Calculated properties

At the r2SCAN+rVV10 level, the reaction O-H* + Ru(EtCp)2 → O-Ru(EtCp)* + EtCpH (Ru(EtCp)2 = bis(ethylcyclopentadienyl)ruthenium) at a full inhibitor layer of (dimethylamino)trimethylsilane (bound by SiMe3(NMe2) + H* → SiC3H9* + C2H7N; 2.8 per nm²), less one molecule per cell, on a-SiO2 slab with 4.1 surface OH per nm² (A = 1.45 nm² per cell) (remark: one patch of a glass that a learned potential made; the slab has a lower form) shows a q_Bader of the reacting O atom at the transition state of -1.45 e, a q_Bader of the reacting H atom at the transition state of 0.42 e, a q_Bader of the reacting Ru atom at the transition state of 0.79 e and a q_Bader of the reacting C atom at the transition state of -0.19 e.